Within r²SCAN, neutral interstitial iodine in trigonal CsGeO6I [P312] (relative to the pure elements, supercell of 27 atoms) is found to have a ΔE_f of 2.46 eV.
tetragonal Al4Mn4Si3Ge [I4mm] was studied in GGA-PBEsol, where its density of electronic states g(E) within roughly 0.4 eV on either side of the Fermi level equals 0.541 states/eV per atom, its spin polarisation in the vicinity of the Fermi level equals -43.50 %, its highest spin magnetic moment among all atomic sites equals 1.606 Bohr magnetons and its enthalpy of mixing ΔH_mix from the P4/nmm end members MnAlGe and MnAlSi equals 1.142 meV per atom.
A (110) slab of cubic Sc-Ag-Zn compound ScAgZn2 [Fm-3m] (18.0 Å thick film) was studied in PET-OMat-S (machine-learned potential), where its surface energy σ equals 1.08 J m⁻².
Within GGA-PBEsol, a (100) slab of orthorhombic PdRb2SSe [Cmc21] (7.4 Å thick film) is found to have an electron affinity χ of 2.16 eV.
hexagonal zirconium titanium tungsten silicide (Zr3TiWSi3) [P-6c2] was studied in HSE, where its density of electronic states g(E) within roughly 0.4 eV on either side of the Fermi level equals 0.461 states/eV per atom.
As substituting for Te in Ag3VTe4 [P-43m] (1 in 16) was studied in r²SCAN (remark: doubtful), where its substitution energy E_sub equals 0.86 eV.
monoclinic SnCa4GeTe6 [C2/m] was studied in r²SCAN (remark: doubtful: the cell and its end members may not have kept one structure), where its enthalpy of mixing ΔH_mix from the Immm end members Ca2SnTe3 and Ca2GeTe3 equals 0.639 meV per atom.
Within HSE, a (11-20) slab of rhombohedral GaZnAsS [R3m] (13.7 Å thick film) is found to have a computed E_g (direct) of 2.252 eV.